| Crystal | Functional | Remark | Thermochemical threshold at 0 K [eV] |
|---|---|---|---|
| electron-induced dipolar dissociation of gaseous AsOI₂ into O⁻ and AsI₂⁺ | CCSD(T)//ωB97X-D3(BJ) | not checked against measurements | 10.08 |
| reaction InH₂(g) + e⁻ → InH⁻(g) + H(g) | B2GP-PLYP-D3(BJ)//ωB97X-D3(BJ) | not checked against measurements | 1.06 |